First-principles data

Formula, Space group, Functional, Bulk modulus [GPa], observed
Mg3Pt3Au2B, Pmc21, DFT-r2SCAN, 135, -
BaThO3, Pnma, r²SCAN+rVV10, 120, -
Ta3Ni11Te2, I4/mmm, DFT-r2SCAN, 70, -
orthorhombic BaNi2P4, -, DFT-r2SCAN, 107, -
SrCd3GeS6, Cc, DFT-r2SCAN, 38, -
Ta2Ru4SnGe, I41/amd, DFT-r2SCAN, 252, -
Pr2TeF4, R-3m, r²SCAN+rVV10, 101, -
RaPtSi, P213, DFT-r2SCAN, 77, -
Sr2MnO3, Pnma, r²SCAN+U, 83, -
CdScHf2N2, P63/mmc, DFT (LDA), 172, -
ZnS, P63mc, DFT-r2SCAN, 79, "ZnS (sphalerite, F-43m): bulk modulus = 77.1 GPa (298 K, adiabatic, from single-crystal constants)"
Nb3S4, P-1, r²SCAN+rVV10, 115, -